Task: estimate the MEAM (force field) result for orthorhombic CrCo₂ (space group Cmcm, No. 63) (remark: without LO-TO splitting).
Answer: highest-frequency Γ mode without LO–TO splitting 241 1/cm

Task: estimate the DFT-PBEsol result for tetragonal Mn₄Co₃Ni (space group I4/mmm, No. 139) (remark: without LO-TO splitting).
Answer: highest-frequency Γ mode without LO–TO splitting 310 1/cm